DFT results

At the r2SCAN+rVV10//rev-vdW-DF2 level, the reaction TaH(NH3)Cp2* → TaH(NH2)Cp2* + H* on N-terminated ε-TaN(10-11) (remark: the same calculation in rev-vdW-DF2 missed its lab check; an adsorbate's ring lies on the surface, and has nearly left its metal) shows an E$_{TS}$ − E$_{IS}$, with the adsorbed reactant as initial state of 0.64 eV.

According to optB88-vdW//rev-vdW-DF2, the reaction AlH(CH3)* → AlH* + CH3* on Al-terminated NiAl(100) (remark: the same calculation in rev-vdW-DF2 missed its lab check) has an E$_{TS}$ − E$_{IS}$, with the adsorbed reactant as initial state of 0.71 eV.

At the r2SCAN+rVV10//rev-vdW-DF2 level, CH2CH2C(O)CHCCCH(ads) → CH2CH2CO(ads) + CHCCCH(ads) on Ir(100) (remark: the same calculation in rev-vdW-DF2 missed its lab check; close to its periodic image, so may depend on the cell's size; the barrier may be too low, as DFT didn't follow the whole path) shows an E$_{TS}$ − E$_{IS}$, with the adsorbed reactant as initial state of 0.69 eV.

According to RPBE//rev-vdW-DF2, the dissociation of adsorbed RuH$_{2}$(PF$_{3}$)$_{2}$ into adsorbed RuH(PF$_{3}$)$_{2}$ and H on the Al/Ru-terminated RuAl(110) surface (remark: a bond is so stretched that an adsorbate may be little more than its pieces; a ligand is bound by another atom than usual) has an E$_{TS}$ − E$_{IS}$, with the adsorbed reactant as initial state of 0.21 eV.

According to RPBE//rev-vdW-DF2, *HCOOH → *CHOH + *O on CH$_{2}$CHCH$_{2}$*-precovered Mo(110), 2.7 CH$_{2}$CHCH$_{2}$* nm⁻² (surface cell area 1.12 nm²) has an E$_{TS}$ − E$_{IS}$, with the adsorbed reactant as initial state of 0.40 eV and a coverage-induced shift of the transition-state energy from its clean-surface value, both relative to the gas phase of 0.35 eV.

According to r2SCAN+rVV10//rev-vdW-DF2, HI(ads) → H(ads) + I(ads) over Ru(0001) at 9.8 nm⁻² CO precoverage (surface cell area 1.02 nm²) (remark: the same calculation in rev-vdW-DF2 missed its lab check on clean surfaces' barriers; the saddle is mainly another motion than the bond's breaking) has an E$_{TS}$ − E$_{IS}$, with the adsorbed reactant as initial state of 0.05 eV and a reverse activation barrier from the separately adsorbed products of 1.87 eV.

At the RPBE//rev-vdW-DF2 level, the reaction CH3CHCH2N(CH3)CH3* → CH3N(CH3)CH2CHCH2* + H* on Ni/Si-terminated NiSi(010) (axes b < a < c) shows an E$_{TS}$ − E$_{IS}$, with the adsorbed reactant as initial state of 1.61 eV.

At the r2SCAN+rVV10//rev-vdW-DF2 level, the reaction MoCp2* → Mo(Cp)* + (Cp)* on Si-terminated hexagonal MoSi2(10-11) (remark: the same calculation in rev-vdW-DF2 missed its lab check; the surface itself rearranges) shows an E$_{TS}$ − E$_{IS}$, with the adsorbed reactant as initial state of 1.25 eV.